First-principles data

r2SCAN gives Ti₂RuAl₅ intermetallic in P4/mmm, tetragonal (constrained to the W₂RuAl₅ lattice) a mean distance to the nearest neighbour of 2.685 Å and a mean distance from the Ti site to its 12 nearest neighbours of 2.758 Å. PBEsol predicts that Hg₂TeSe in P4̄m2, tetragonal has a bulk modulus of 46 GPa.